Computed values

TiZrN2O in Cc, biaxially strained by -3% in the (001) plane, cell otherwise fixed by PBE → hole effective mass (harmonic mean over directions) 1.599 m0, energy relative to the unstrained structure 37.35 meV per atom, average in-plane stress (tensile positive) -18.08 GPa
langasite-type Ba3Ga3Si2NbO14, shear strain of +1.8% between the [1-100] and [0001] directions by rev-vdW-DF2 → calculated minimum vertical band gap 3.646 eV
MgAg2In in Fm-3m, -3% uniaxial strain along [111] by PBEsol (remark: doubtful) → energy relative to the unstrained structure 8.347 meV per atom
ordered In0.5Ga2.5P2 in R3m by r2SCAN+rVV10 (remark: doubtful: it includes the strain energy of another functional's geometry) → ΔEf -0.35 eV per atom
LaLuO3 in P21/m by mBJ (remark: doubtful) → hole effective mass (harmonic mean over directions) 2.761 m0
ZrLa4Si2O12 in R-3, -1.6% (0001) biaxial strain by r²SCAN → length of lattice vector a 5.333 angstrom, unit cell dimension c 26.83 angstrom, calculated density 6.747 g/cm³, nearest-neighbor distance averaged over all atoms 1.949 angstrom, shortest Si–X distance (X in the first shell) 1.744 angstrom, longest Si bond length in the first coordination shell 1.851 angstrom
Ge2Y2O5 in P-3m1 by rVV10 → electron effective mass m* 0.41 m0
RuZrPb2O6 in C2/m by PBEsol → magnetization M 0.20 μB/atom
ordered WS1.5Se0.5, two-dimensional crystal, +1.5% uniaxial strain along the shortest lattice vector by LDA → in-plane lateral strain -0.305 %
In2CuCo in P-6m2, under an applied pressure of 12 GPa by PBEsol → magnetization M 0.13 μB/atom
BST50 in P4/mmm by PBEsol → electron effective mass m* 0.55 m0
Sc3GaN4 in Cmmm by GW (G0W0@PBE) → calculated bandgap energy 1.38 eV
Zn2SeTe in P3m1, +3% shear strain between [1-100] and [0001] by Stillinger-Weber (force field) → softest optical mode frequency at q = 0 (negative if unstable) 75.95 cm⁻¹
cubic perovskite BiAlO3 in Pm-3m by HSE06 → calculated bandgap energy 2.83 eV
ordered Mg0.75Zn0.25O in R-3m by MACE-MPA-0 (machine-learned potential) → softest optical mode frequency at q = 0 (negative if unstable) 115.0 cm⁻¹
Ti4LiNaO6 in P-3m1 by MACE-MPA-0 (machine-learned potential) → V/N 10.0 A^3/atom